HCl* on PF3-precovered Ni-terminated δ-Ni2Si(100) (cell axes ordered b < a < c, 2.9 PF3 per nm²), 1.05 nm² cell
functional: r2SCAN+rVV10//rev-vdW-DF2
remark: the same calculation in rev-vdW-DF2 missed its lab check on clean surfaces
ΔE_ads (negative for stable adsorption): -0.66 eV

HBr on the Si-terminated (10-12) surface of NbSi2 precovered with 6.5 Br/nm², 1.53 nm² cell
functional: optB88-vdW//rev-vdW-DF2
remark: the same calculation in rev-vdW-DF2 missed its lab check on clean surfaces; the surface itself rearranges
ΔE_ads (negative for stable adsorption): -0.32 eV
change in adsorbate binding energy from the clean surface (positive = weakened, negative = strengthened): -0.02 eV

SiCl3N(CH3)2(ads) on the mixed Ni–Si termination of NiSi(010) (unit cell edges b < a < c)
functional: rev-vdW-DF2
remark: this method missed its lab check
ΔE_ads (negative for stable adsorption): -0.67 eV
formation energy with respect to gaseous CH4, NH3, SiH4, HCl and H2: -1.76 eV

H2 adsorbed on the Si-terminated (011) surface of MnP-type RhSi (axes b < a < c) with 15.2 H per nm² adsorbed beforehand, 1.58 nm² cell
functional: optB88-vdW//rev-vdW-DF2
remark: the same calculation in rev-vdW-DF2 missed its lab check on clean surfaces
ΔE_ads (negative for stable adsorption): -0.08 eV
change in adsorbate binding energy from the clean surface (positive = weakened, negative = strengthened): 0.00 eV

MoO2Cl2 adsorbed on Mo(321) precovered with 7.2 Cl per nm², 1.11 nm² cell
functional: optB88-vdW//rev-vdW-DF2
remark: the same calculation in rev-vdW-DF2 missed its lab check on clean surfaces; the layer rearranges into a higher form than its reference, and a lower one may exist
ΔE_ads (negative for stable adsorption): -3.16 eV

SiH2Cl2 on GaN(10-10) with each top-layer Ga capped by one F and each top-layer N by one H, coverage 1.01 per nm², intact
functional: rev-vdW-DF2//r2SCAN+rVV10
remark: not checked against measurements; at best metastable, as a reacted form is lower in r2SCAN+rVV10
binding energy to the surface (negative if bound): -0.44 eV

RuCl4 adsorbed on Ru(0001) precovered with 23.6 B per nm², 1.02 nm² cell
functional: r2SCAN+rVV10//rev-vdW-DF2
remark: the same calculation in rev-vdW-DF2 missed its lab check on clean surfaces; the surface itself rearranges; a bond is so stretched that an adsorbate may be little more than its pieces; an adsorbed state may be short-lived; the layer has a lower arrangement that the search missed; the search may have missed a lower arrangement of the layer; may be bound too weakly, as this method favours another spin
ΔE_ads (negative for stable adsorption): -4.77 eV

MoOCl4 on the Si-terminated (110) surface of Mo3Si precovered with 14.8 O/nm², 1.35 nm² cell
functional: r2SCAN+rVV10//rev-vdW-DF2
remark: the same calculation in rev-vdW-DF2 missed its lab check on clean surfaces; the surface itself rearranges; an adsorbed state may be short-lived; only a state on top of the layer, and a chemisorbed one may have been missed; it may split as it lands; the layer has a lower arrangement that the search missed
ΔE_ads (negative for stable adsorption): -0.61 eV

Si3H8* on Si-terminated IrSi(011) (b < a < c) at a preadsorbed F coverage of 5.1 nm⁻², 1.57 nm² cell
functional: optB88-vdW//rev-vdW-DF2
remark: the same calculation in rev-vdW-DF2 missed its lab check on clean surfaces; an adsorbed state may be short-lived; it may split as it lands
ΔE_ads (negative for stable adsorption): -1.03 eV

EtSH adsorbed on AlN(0001), with three F for every four top Al atoms, coverage 1.00 per nm², intact
functional: rev-vdW-DF2//r2SCAN+rVV10
remark: not checked against measurements; the slab has an unscreened polarization field; a bond of the surface opens
binding energy to the surface (negative if bound): -1.75 eV

EtOH adsorbed on Si(111), with one F on each top Si atom, coverage 0.87 per nm², intact
functional: ωB97M-V//r2SCAN+rVV10
remark: not checked against measurements; an idealized termination
binding energy to the surface (negative if bound): -0.46 eV

RhCl(PF3)2* on CO-precovered Rh(111), 7.6 CO nm⁻², 1.57 nm² cell
functional: rev-vdW-DF2
remark: this method missed its lab check on clean surfaces
ΔE_ads (negative for stable adsorption): -2.56 eV

Al(Me-amd)(C2H5)2 adsorbed on Al/Ru-terminated RuAl(110), Me-amd: N,N'-dimethylacetamidinate
functional: r2SCAN+rVV10//rev-vdW-DF2
remark: the same calculation in rev-vdW-DF2 missed its lab check; the slab's lower magnetic state isn't used
ΔE_ads (negative for stable adsorption): -2.80 eV
formation energy relative to Al(s), CH4(g), NH3(g) and H2(g): 4.22 eV

SiMe3Cl adsorbed on bare β-Si3N4(10-10), coverage 0.76 per nm², intact
functional: RPBE-D3//r2SCAN+rVV10
remark: not checked against measurements; at best metastable, as a reacted form is lower in r2SCAN+rVV10
binding energy to the surface (negative if bound): -1.35 eV

CH3CH(CH3)OH on Ir(111) + 2.5 Me-amd/nm² precoverage, 1.61 nm² cell, Me-amd: N,N'-dimethylacetamidinate
functional: rev-vdW-DF2
remark: this method missed its lab check on clean surfaces
ΔE_ads (negative for stable adsorption): -0.76 eV

CHF3 adsorbed on the hydroxylated monoclinic HfO2 (001) surface (7.6 bridging OH/nm²), coverage 0.95 per nm², intact
functional: r2SCAN+rVV10
remark: not checked against measurements
binding energy to the surface (negative if bound): -0.50 eV

TiCl4 adsorbed on bare Ag(111), coverage 0.87 per nm², intact
functional: r2SCAN+rVV10 in VASP
remark: this method missed its lab check
binding energy to the surface (negative if bound): -0.88 eV

NO on the Al-terminated (10-11) surface of Ni2Al3
functional: r2SCAN+rVV10//rev-vdW-DF2
remark: the same calculation in rev-vdW-DF2 missed its lab check
ΔE_ads (negative for stable adsorption): -4.38 eV
ΔE_f (vs. NH3(g), H2O(g), H2(g)): 0.07 eV

H2O2 on hydroxylated wurtzite ZnO(0001) (5.6 bridging OH/nm²), coverage 0.92 per nm², intact
functional: r2SCAN+rVV10
remark: not checked against measurements; the slab has an unscreened polarization field; at best metastable, as a reacted form is lower in r2SCAN+rVV10; a bond of the surface opens
binding energy to the surface (negative if bound): -1.61 eV

Ni(EtCp)2 adsorbed on Al/Ni-terminated NiAl(110) precovered with 11.0 H per nm², 1.64 nm² cell
functional: rev-vdW-DF2
remark: this method missed its lab check on clean surfaces
ΔE_ads (negative for stable adsorption): -0.91 eV
change in adsorbate binding energy from the clean surface (positive = weakened, negative = strengthened): 0.13 eV

HCHO adsorbed on θ-CuAl2(101) (Al/Cu-terminated)
functional: RPBE//rev-vdW-DF2
remark: the same calculation in rev-vdW-DF2 missed its lab check
ΔE_ads (negative for stable adsorption): -0.92 eV
ΔE_f (vs. CH4(g), H2O(g), H2(g)): 1.45 eV

Si2H6 on fluorinated cubic bixbyite Y2O3(111) with F_br at 3.1 nm⁻², coverage 0.52 per nm², intact
functional: RPBE-D3//r2SCAN+rVV10
remark: not checked against measurements
binding energy to the surface (negative if bound): -0.32 eV

CH3C(CH2)OH on Al/Cu-terminated η2-CuAl(001) (axis setting b < c < a)
functional: optB88-vdW//rev-vdW-DF2
remark: the same calculation in rev-vdW-DF2 missed its lab check
ΔE_ads (negative for stable adsorption): -1.86 eV
ΔE_f (vs. CH4(g), H2O(g), H2(g)): 1.45 eV

Co(Me-amd)2 adsorbed on Si-terminated CoSi2(111) precovered with 5.4 CH3 per nm², 1.49 nm² cell, Me-amd: N,N'-dimethylacetamidinate
functional: r2SCAN+rVV10//rev-vdW-DF2
remark: the same calculation in rev-vdW-DF2 missed its lab check on clean surfaces; the surface itself rearranges; an adsorbed state may be short-lived; may be bound too weakly, as this method favours another spin
ΔE_ads (negative for stable adsorption): -3.05 eV
change in adsorbate binding energy from the clean surface (positive = weakened, negative = strengthened): 1.16 eV